DFT results

Task: estimate the LAK with a full core hole on r2SCAN geometries result for an O atom (neighbours Ga at 1.85 Å (which has 4 O), Zn at 1.99 Å (4 O), Zn at 2.00 Å (4 O), In at 2.44 Å (5 O); 1.94 Å from the defect) at an O vacancy (charge +2; the missing O was bonded to 1 In and 2 Zn; nearest metals Zn at 2.0 Å, In at 2.2 Å, Zn at 2.4 Å, Ga at 2.7 Å and Ga at 2.7 Å) in am-InGaZnO₄ (remark: such values missed their lab check; a learned potential made the glass).
Answer: defect-induced shift of the same atom's O K-edge onset -0.17 eV and O K-edge XAS centroid shift vs. the same atom in the defect-free structure 0.02 eV

Task: estimate the LAK with a full core hole on r2SCAN geometries result for an O atom (of a hydroxyl; neighbours Ga at 1.90 Å (which has 4 O), Ga at 1.95 Å (5 O); H at 0.967 Å; 0.97 Å from the defect) at interstitial H (charge +1; as a hydroxyl; nearest metals Ga at 2.4 Å, Ga at 2.5 Å, Zn at 2.9 Å, In at 3.1 Å and Ga at 3.2 Å) in a-InGaZnO (In:Ga:Zn = 1:2:1) (remark: such values missed their lab check; a learned potential made the glass).
Answer: defect-induced shift of the same atom's O K-edge onset 1.35 eV and O K-edge XAS centroid shift vs. the same atom in the defect-free structure 1.06 eV

Q: What does r2SCAN with a full core hole give for an O atom (neighbours Zn at 1.86 Å (which has 4 O), In at 2.07 Å (5 O), In at 2.09 Å (5 O); 1.98 Å from the defect) at an O vacancy (charge +2; the missing O was bonded to 2 In, 1 Ga and 1 Zn; nearest metals In at 2.5 Å, Zn at 2.5 Å, In at 2.6 Å, Ga at 3.1 Å and Ga at 3.1 Å) in amorphous In-Ga-Zn oxide (In:Ga:Zn = 3:2:1) (remark: such values missed their lab check; a learned potential made the glass)?
A: The defect-induced shift of the same atom's O K-edge onset is -0.26 eV and the O K-edge XAS centroid shift vs. the same atom in the defect-free structure is 0.05 eV.

Q: What does r2SCAN with half a core hole give for an O atom (neighbours Ga at 1.85 Å (which has 5 O), Ga at 1.88 Å (5 O), Ga at 1.94 Å (4 O); 2.62 Å from the defect) at an O vacancy (charge 0; the missing O was bonded to 3 Ga; nearest metals Ga at 1.5 Å, Ga at 1.6 Å, Ga at 2.1 Å, Ga at 3.3 Å and Ga at 3.4 Å) in amorphous In-Ga-O with In:Ga = 1:5 (remark: such values missed their lab check; a learned potential made the glass)?
A: The defect-induced shift of the same atom's O K-edge onset is -0.65 eV and the O K-edge XAS centroid shift vs. the same atom in the defect-free structure is 0.00 eV.

Task: estimate the LAK with a full core hole on r2SCAN geometries result for an O atom (neighbours In at 2.00 Å (which has 4 O), In at 2.12 Å (6 O), In at 2.16 Å (6 O); 2.0 Å from the defect) at an O vacancy (charge +2; the missing O was bonded to 3 In and 1 Zn; nearest metals In at 2.0 Å, Zn at 2.4 Å, In at 2.5 Å, In at 2.6 Å and Zn at 3.2 Å) in amorphous In-Zn-O with In:Zn = 2:1 (remark: such values missed their lab check; a learned potential made the glass).
Answer: defect-induced shift of the same atom's O K-edge onset -0.14 eV and O K-edge XAS centroid shift vs. the same atom in the defect-free structure -0.04 eV

Q: What does r2SCAN with a full core hole give for an O atom (neighbours Ga at 1.86 Å (which has 4 O), Ga at 1.90 Å (4 O), Ga at 2.03 Å (5 O); 2.52 Å from the defect) at an O vacancy (charge +2; the missing O was bonded to 1 In and 2 Ga; nearest metals Ga at 2.6 Å, In at 2.6 Å, Ga at 2.8 Å, Ga at 3.0 Å and Ga at 3.2 Å) in a-InGaZnO (In:Ga:Zn = 1:4:1) (remark: such values missed their lab check; a learned potential made the glass)?
A: The defect-induced shift of the same atom's O K-edge onset is 0.40 eV and the O K-edge XAS centroid shift vs. the same atom in the defect-free structure is -0.28 eV.

Q: What does r2SCAN with a full core hole give for an O atom (neighbours Ga at 1.97 Å (which has 6 O), In at 2.06 Å (5 O), In at 2.22 Å (6 O), Ga at 2.30 Å (5 O); 2.05 Å from the defect) at an O vacancy (charge +2; the missing O was bonded to 2 In and 1 Ga; nearest metals In at 2.2 Å, In at 2.2 Å, Ga at 2.9 Å, In at 3.1 Å and Ga at 3.2 Å) in amorphous In-Ga-O with In:Ga = 2:1 (remark: such values missed their lab check; a learned potential made the glass)?
A: The defect-induced shift of the same atom's O K-edge onset is -0.86 eV and the O K-edge XAS centroid shift vs. the same atom in the defect-free structure is -0.47 eV.

Task: estimate the r2SCAN with half a core hole result for an O atom (neighbours Ga at 1.91 Å (which has 5 O), Zn at 2.01 Å (5 O), Zn at 2.06 Å (4 O), Zn at 2.07 Å (4 O); 2.72 Å from the defect) at an O vacancy (charge 0; the missing O was bonded to 2 Ga and 1 Zn; nearest metals Ga at 1.5 Å, Ga at 1.6 Å, Zn at 2.3 Å, Zn at 3.3 Å and Ga at 3.6 Å) in amorphous Ga-Zn oxide (Ga:Zn = 1:1) (remark: such values missed their lab check; a learned potential made the glass).
Answer: defect-induced shift of the same atom's O K-edge onset -0.71 eV and O K-edge XAS centroid shift vs. the same atom in the defect-free structure -0.19 eV